Computed values

Task: estimate the r2SCAN result for S substituting for Cl in Cu2OCl2 [Fddd] (25% S).
Answer: density of states within about 0.4 eV of the Fermi level 0.530 states/eV per atom